{"formula": "monoclinic MgZn4O5", "sg": "#8", "case": "(100) biaxial strain, ε = -1.2%", "xc": "DFT-PBE", "remark": "doubtful: the differences between the cells may be largely numerical noise or rounding", "conduction-band effective mass [m_0]": 0.19}
{"formula": "aluminum chloride (AlCl3)", "case": "sheet, -1% in-plane biaxial strain", "xc": "GLLB-SC", "conduction-band effective mass [m_0]": 1.28}
{"formula": "hexagonal silicon carbide (SiC)", "sg": "#194", "experimental value": "SiC (α, P63mc): electron mass 0.6 m_e (averaged effective mass)", "xc": "DFT-r2SCAN", "conduction-band effective mass [m_0]": 0.20}
{"formula": "monoclinic BST50 (BaSrTi2O6)", "sg": "#8", "case": "(001) biaxial strain, ε = +1.5%", "xc": "DFT-PBE", "conduction-band effective mass [m_0]": 0.81}
{"formula": "BiSb3Se4Te2", "sg": "Pm", "case": "-3% biaxial strain in the (001) plane", "xc": "PBE+D3", "remark": "doubtful", "conduction-band effective mass [m_0]": 0.13}
{"formula": "orthorhombic KLaZr2O6", "sg": "#38", "xc": "DFT-r2SCAN", "remark": "doubtful", "conduction-band effective mass [m_0]": 0.71}
{"formula": "ScNbO4", "sg": "P-4m2", "case": "on the lattice of YNbO4", "xc": "mBJ", "remark": "doubtful", "conduction-band effective mass [m_0]": 0.87}
{"formula": "hexagonal BiGaO3", "sg": "#194", "xc": "RPBE", "conduction-band effective mass [m_0]": 0.32}